DFT results

KWCl$_6$ (space group C2/c, #15) was studied in r2SCAN+U+rVV10, where its splitting between the top valence band and the next same-spin band equals 0.00 eV.
Zr$_3$(AsO$_4$)$_4$(O$_2$)$_2$ (space group P$\bar{1}$, #2) was studied in DFT-r2SCAN, where its splitting between the top valence band and the next same-spin band equals 0.00 eV.
La$_7$RuBr$_{12}$ (space group R$\bar{3}$, #148) was studied in r2SCAN+rVV10, where its splitting between the top valence band and the next same-spin band equals 0.14 eV.
NaTlNpS$_3$ (space group P2$_1$/m, #11) was studied in r2SCAN+rVV10, where its splitting between the top valence band and the next same-spin band equals 0.00 eV.
Within r2SCAN+U, Na$_2$Co$_3$O$_6$ (space group C2/m, #12) is found to have a splitting between the top valence band and the next same-spin band of 0.00 eV.
PbNpIrO$_6$ (space group P$\bar{3}$1c, #163) was studied in DFT-r2SCAN, where its splitting between the top valence band and the next same-spin band equals 0.00 eV.
Within r2SCAN+rVV10, K$_3$BiNp$_2$Se$_6$ (space group C2/m, #12) is found to have a splitting between the top valence band and the next same-spin band of 0.00 eV.
Within r2SCAN+U, MgCoFe$_2$Ti$_3$(PO$_4$)$_6$ (space group P1, #1) is found to have a splitting between the top valence band and the next same-spin band of 0.24 eV and a separation of the valence-band edges of the two spin channels of 2.27 eV.